{"formula": "LiIrF4", "sg": "P21212", "xc": "r²SCAN+U", "formation energy [eV/atom]": -2.1}
{"formula": "tetragonal Bi₄O₁₂Ti₃", "xc": "DFT-HSE06", "calculated Eg (direct) [eV]": 3.66}
{"formula": "BaPt", "sg": "P6₃/mmc, no. 194", "xc": "DFT-r2SCAN", "crystal density [g cm⁻³]": 9.05, "energy relative to competing phases [meV/atom]": -43, "cohesive energy of the solid [eV/atom]": 4.75, "DOS at EF [per eV per atom]": 0.25}
{"formula": "Li4TiS4", "sg": "C2", "xc": "r²SCAN+rVV10", "formation energy [eV/atom]": -1.5}
{"formula": "HNZn", "sg": "Pmn2₁, no. 31", "xc": "DFT-r2SCAN", "net magnetization [μ_B/atom]": 0.0}
{"formula": "perovskite O₃ScY", "xc": "r²SCANh", "cell volume per atom [A^3/atom]": 12}
{"formula": "Ca₄Fe₂Hg₃O₁₀", "sg": "R3̄m, no. 166", "xc": "r²SCAN+U", "net magnetization [μ_B/atom]": 0.0}
{"formula": "FeNi₄P", "sg": "Cmcm, no. 63", "xc": "DFT-r2SCAN", "crystal density [g cm⁻³]": 8.14, "energy relative to competing phases [meV/atom]": 110, "cohesive energy of the solid [eV/atom]": 4.66, "DOS at EF [per eV per atom]": 0.80}